Calculated properties

Formula, Symmetry, System, Theory, Remark, Result, observed
CoPtNi(112̄0) surface, "P3m1, trigonal", thickness t = 5.2 Å, PET-OMat-S (machine-learned potential), -, surface energy 2.3 J/m2, -
ordered Mg₀.₅Zn₀.₅O, "R3̄m, rhombohedral", -, GGA-PBEsol, -, lattice constant a 3.006 Å; lattice constant c 14.61 Å, -
ZrTa₃C₄, "P2₁/m, monoclinic", "V_C (q = 0) (next to 5 Ta and 1 Zr), supercell size: 32 atoms, reference: pure elements", GGA-PBE, -, defect formation energy 0.6 eV, -
BaSrTi2O6, I4mm, "N substituting for O (site 2 of 2), 16.7% N", DFT-LDA, -, net spin moment of the cell 0.980 μB; largest spin moment on one atom 0.262 μB, -
ordered Ge₀.₅Si₂.₅N₄, "I4̄, tetragonal", "V_Si (q = 0) (site 1 of 2), calculated in a cell of 28 atoms", GGA-PBE, doubtful, largest spin moment on one atom 0.256 μB, -
InGa2AlO6, R3, -, GGA-PBEsol, -, lattice constant a 5.078 Å; lattice constant c 13.64 Å, -
TeO2, -, "(001) film, about 9 Å thick, with Se for the outermost Te", GGA-PBEsol, -, mean distance to the nearest neighbour 1.801 Å; height between the outermost atoms 7.431 Å; distance from a replaced site to the nearest atom of the rest of the film 1.721 Å, -
GeSi3, P3m1, "(11-20) surface, 3.9 Å film, hydrogen-capped", GGA-PBEsol, -, distance between the film's outermost nuclei other than H 1.944 Å; shortest distance between two atoms other than H 2.340 Å, -
ordered LiBr₀.₇₅Cl₀.₂₅, "Pm3̄m, cubic", "S_Br, 1 in every 12 substituted", GGA-PBE, -, calculated widest gap near the Fermi level 4.183 eV; calculated gap between filled and empty levels 0.539 eV, -
Fe₂CoRh, "Fm3̄m, cubic", -, r²SCAN, doubtful: it includes the strain energy of another functional's geometry, energy of mixing from FeRh and FeCo in the Pm-3m structure 33.13 meV/atom, -
Mg2Cd4SeTe5, Cm, -, GGA-PBEsol, -, hole mass (harmonic mean over directions) 0.272 m_e; energy of mixing from Cd6SeTe5 and Mg6SeTe5 in the Cm structure 4.813 meV/atom, -
ilmenite lithium niobate, -, "Nb_Li (q = 0), calculated in a cell of 40 atoms", GGA-PBEsol, -, mean outward shift of the defect site's first shell of neighbours -0.089 Å; largest shift of a host atom 0.222 Å, -
AgCoAl(100) surface, "I4mm, tetragonal", thickness t = 7.2 Å, GGA-PBE, doubtful: it includes the strain energy of another functional's geometry, surface energy 1.9 J/m2, -
B1 hafnium carbide(001) surface, -, thickness t = 4.7 Å, PET-MAD-S 1.6 (machine-learned potential), -, surface energy 1.9 J/m2, "HfC (phase not stated): mean surface energy 1.825 J/m² (1773 K, multiphase equilibrium)"
NiSi2, Fm-3m, "(111) surface, 9.3 Å film", GGA-PBEsol, -, surface energy 1.2 J/m2, -
indium arsenide (InAs), -, "(110) thin film, thickness ≈ 9 Å, N substituted for the outermost As", HSEsol, -, ionization energy 5.3 eV, -